First-principles data

Crystal; Space group; System; Method; Result
CaFe2Ni3; P6/mmm; -; PBEsol+DMFT; "largest lasting moment of a d shell in the paramagnet 2.402 μB; largest instantaneous moment of a d shell 2.627 μB"
Ni3Bi; Pm-3m; -; PBEsol+DMFT; "largest lasting moment of a d shell in the paramagnet 0.101 μB; largest instantaneous moment of a d shell 0.973 μB; mass enhancement of the quasiparticles 1.546"
L12 Pd3Pb; -; -; PBEsol+DMFT; "largest lasting moment of a d shell in the paramagnet 0.011 μB; largest instantaneous moment of a d shell 0.663 μB; mass enhancement of the quasiparticles 1.031"
niobium subcarbide; P-3m1; -; PBEsol+DMFT; "largest lasting moment of a d shell in the paramagnet 0.079 μB; largest instantaneous moment of a d shell 1.682 μB; mass enhancement of the quasiparticles 1.078"
Co10CuPd; P-6m2; 1:1 superlattice; PBEsol+DMFT; "largest lasting moment of a d shell in the paramagnet 0.941 μB; largest instantaneous moment of a d shell 1.663 μB; mass enhancement of the quasiparticles 2.153"
LaNiCuSi2; P4/nmm; -; PBEsol+DMFT; "largest lasting moment of a d shell in the paramagnet 0.044 μB; largest instantaneous moment of a d shell 0.991 μB; mass enhancement of the quasiparticles 1.061"
Ag2AlFeS4; I-4; -; PBEsol+DMFT; "largest lasting moment of a d shell in the paramagnet 3.336 μB; largest instantaneous moment of a d shell 3.430 μB"
Mo2Pd3Au3; Pmmn; 2 + 2 superlattice; PBEsol+DMFT; "largest lasting moment of a d shell in the paramagnet 1.096 μB; largest instantaneous moment of a d shell 2.160 μB; mass enhancement of the quasiparticles 1.547"
VCoSi2; P4/nmm; -; PBEsol+DMFT; "largest lasting moment of a d shell in the paramagnet 0.266 μB; largest instantaneous moment of a d shell 1.847 μB; mass enhancement of the quasiparticles 1.306"
Y2Fe2In; Cmmm; -; PBEsol+DMFT; "largest lasting moment of a d shell in the paramagnet 0.513 μB; largest instantaneous moment of a d shell 1.853 μB; mass enhancement of the quasiparticles 1.442"
Zr2Sc2Co3Ga; P4/mmm; 4 + 4 superlattice; PBEsol+DMFT; "largest lasting moment of a d shell in the paramagnet 0.555 μB; largest instantaneous moment of a d shell 1.502 μB; mass enhancement of the quasiparticles 1.595"
Y4Ru2Zn2BC; P4/mmm; 1 + 1 superlattice; PBEsol+DMFT; "largest lasting moment of a d shell in the paramagnet 0.080 μB; largest instantaneous moment of a d shell 1.513 μB; mass enhancement of the quasiparticles 1.040"